First-principles data

| formula | symmetry | system | theory | remark | result |
|---|---|---|---|---|---|
| A15 Nb3Au | - | -2.4% isotropic strain within the (001) plane | BEEF-vdW | - | D(E) averaged from about 0.2 eV below to about 0.2 eV above EF 1.428 states/eV per atom; elastic strain energy 25.91 meV atom⁻¹; direction-averaged in-plane stress σip (positive for tension) -9.827 GPa |
| Sr2Ti2Sb2OF2 | I4/mmm | +2% biaxial strain in the (001) plane | DFT-r2SCAN | - | D(E) averaged from about 0.2 eV below to about 0.2 eV above EF 0.421 states/eV per atom; elastic strain energy 7.731 meV atom⁻¹; direction-averaged in-plane stress σip (positive for tension) 3.118 GPa |
| Y2Ni4AlGe3 | P-4m2 | uniaxial strain ε = +1.5% along [100] | DFT-PBEsol | - | D(E) averaged from about 0.2 eV below to about 0.2 eV above EF 0.604 states/eV per atom; elastic strain energy 1.667 meV atom⁻¹; uniaxial stress (tension positive) 2.136 GPa |
| Ta6V2Pd | Immm | +1.5% uniaxial strain along [010] | DFT-r2SCAN | - | D(E) averaged from about 0.2 eV below to about 0.2 eV above EF 0.867 states/eV per atom; elastic strain energy 2.452 meV atom⁻¹; uniaxial stress (tension positive) 2.944 GPa |
| YbPt5 | Cm | -2% isotropic strain within the (001) plane | DFT-PBEsol | doubtful: the average over energy may be far from the value at the Fermi level itself, and can even change the other way | D(E) averaged from about 0.2 eV below to about 0.2 eV above EF 2.934 states/eV per atom |
| Ni3Zn2Sn | P-3m1 | +3.6% shear strain between [11-20] and [0001] | DFT (LDA) | - | D(E) averaged from about 0.2 eV below to about 0.2 eV above EF 0.511 states/eV per atom |
| AuS | P63/mmc | - | r2SCAN+D3(BJ) | - | D(E) averaged from about 0.2 eV below to about 0.2 eV above EF 0.654 states/eV per atom; mean Fermi speed 4.971 10⁵ m/s; relative energy vs. the P21/c polymorph 371.5 meV atom⁻¹ |
| Au4Ag2Cd3 | C2/m | - | DFT-PBEsol | doubtful | D(E) averaged from about 0.2 eV below to about 0.2 eV above EF 0.278 states/eV per atom |
| Hf2Zr6ON | Fm-3m | +1% axial strain along [110] at fixed cross-section | TM | - | D(E) averaged from about 0.2 eV below to about 0.2 eV above EF 0.812 states/eV per atom |
| Nb3Ru4In | R-3m | +1.5% isotropic strain within the (0001) plane | optB86b-vdW | - | D(E) averaged from about 0.2 eV below to about 0.2 eV above EF 1.122 states/eV per atom |
| V4CrMn3 | P4/mmm | - | BEEF-vdW | - | D(E) averaged from about 0.2 eV below to about 0.2 eV above EF 0.653 states/eV per atom |
| CoAu2Ga2 | P3m1 | - | HSEsol | - | D(E) averaged from about 0.2 eV below to about 0.2 eV above EF 0.264 states/eV per atom; spin polarization near the Fermi level -8.59 %; largest single-site spin moment (m_max) 1.985 Bohr magnetons |
| IrO3 | R-3c | - | DFT (LDA) | - | D(E) averaged from about 0.2 eV below to about 0.2 eV above EF 0.482 states/eV per atom |
| Nb3CoBi | P21/m | - | DFT-PBEsol | - | D(E) averaged from about 0.2 eV below to about 0.2 eV above EF 0.758 states/eV per atom |
| V2ReAl | P4_2/mmc | - | MS1 | - | D(E) averaged from about 0.2 eV below to about 0.2 eV above EF 0.486 states/eV per atom |
| ordered Mo0.5W0.5Pt2 | C2/m | +1.6% isotropic strain within the (100) plane | MGGAC | - | D(E) averaged from about 0.2 eV below to about 0.2 eV above EF 0.565 states/eV per atom |
| Hf2IrSi2 | P4/mbm | sheared by +4.5% between the [100] and [001] axes | DFT (LDA) | - | D(E) averaged from about 0.2 eV below to about 0.2 eV above EF 0.425 states/eV per atom |
| AuCu3 | I4/mmm | +4.5% axial strain along [001] at fixed cross-section | HLE17 | - | D(E) averaged from about 0.2 eV below to about 0.2 eV above EF 0.257 states/eV per atom; mean Fermi speed 12.20 10⁵ m/s |
| IrNi6Au | P4/mmm | on the lattice of IrNi6Cu | DFT-HSE06 | - | D(E) averaged from about 0.2 eV below to about 0.2 eV above EF 0.316 states/eV per atom; spin polarization near the Fermi level -34.91 %; largest single-site spin moment (m_max) 1.034 Bohr magnetons |
| Mo5Ni4 | I4/mmm | uniaxial strain ε = -2% along [110] | DFT-PBEsol | - | D(E) averaged from about 0.2 eV below to about 0.2 eV above EF 0.860 states/eV per atom; elastic strain energy 2.532 meV atom⁻¹; uniaxial stress (tension positive) -3.068 GPa |
| Hf4Fe3Pt | Pmmm | - | mBEEF | - | D(E) averaged from about 0.2 eV below to about 0.2 eV above EF 0.508 states/eV per atom; spin polarization near the Fermi level 40.63 %; largest single-site spin moment (m_max) 1.345 Bohr magnetons |
| Au4MnS4 | I-42m | - | DFT-PBEsol | - | D(E) averaged from about 0.2 eV below to about 0.2 eV above EF 0.376 states/eV per atom; spin polarization near the Fermi level 63.78 %; largest single-site spin moment (m_max) 3.227 Bohr magnetons |
| Mo2Co5Ir | Amm2 | - | DFT-r2SCAN | - | D(E) averaged from about 0.2 eV below to about 0.2 eV above EF 0.608 states/eV per atom; spin polarization near the Fermi level 18.60 %; largest single-site spin moment (m_max) 1.128 Bohr magnetons |
| YCo2Ge2 | I4/mmm | - | DFT-r2SCAN | - | D(E) averaged from about 0.2 eV below to about 0.2 eV above EF 0.517 states/eV per atom |
| MoS2 | R-3m | - | DFT (LDA) | - | D(E) averaged from about 0.2 eV below to about 0.2 eV above EF 0.422 states/eV per atom; mean Fermi speed 3.743 10⁵ m/s |
| Hf3Pd2Al3 | P-62m | - | DFT-PBEsol | - | D(E) averaged from about 0.2 eV below to about 0.2 eV above EF 0.552 states/eV per atom |
| CoIrAl | F-43m | - | SOGGA | - | D(E) averaged from about 0.2 eV below to about 0.2 eV above EF 0.708 states/eV per atom; mean Fermi speed 3.477 10⁵ m/s; spin polarization near the Fermi level -63.03 %; largest single-site spin moment (m_max) 1.771 Bohr magnetons |
| Sc2CoGa | P4/mmm | - | DFT-HSE06 | - | D(E) averaged from about 0.2 eV below to about 0.2 eV above EF 0.327 states/eV per atom; spin polarization near the Fermi level -5.76 %; largest single-site spin moment (m_max) 1.693 Bohr magnetons |
| CrRu3Co2 | Amm2 | - | DFT-r2SCAN | - | D(E) averaged from about 0.2 eV below to about 0.2 eV above EF 1.026 states/eV per atom |
| SrAuAs | P-6m2 | - | DFT (LDA) | - | D(E) averaged from about 0.2 eV below to about 0.2 eV above EF 0.148 states/eV per atom |
| YTaGe | P4/nmm | - | DFT-HSE06 | - | D(E) averaged from about 0.2 eV below to about 0.2 eV above EF 0.806 states/eV per atom; Hill shear modulus 54.46 GPa; VRH-averaged elastic modulus E 141.0 GPa; C11 162.1 GPa; C12 130.5 GPa; C13 60.57 GPa |
| YRu2GaC | Cmcm | - | DFT-HSE06 | - | D(E) averaged from about 0.2 eV below to about 0.2 eV above EF 0.605 states/eV per atom |